Simulation summary

We ran DFT-r2SCAN on the Σ27 (115)[1-10] symmetric tilt grain boundary in bcc Ta (remark: may depend on the cell's size) and found that its r_max of interstitial sites (site centre to nearest nucleus) is 2.15 angstrom.